Simulation summary

r2SCAN+rVV10 run on hydroxylated monoclinic HfO2(-111), with 2.3 terminal OH, 2.3 bridging OH and 2.3 H2O per nm², reaction O-H* + Zr(NMe2)4 → O-Zr(NMe2)3* + HNMe2 (first ligand exchange), 1.31 nm² cell (remark: other bonds change too) finished: d_Zr-O (new bond, final state) = 2.10 angstrom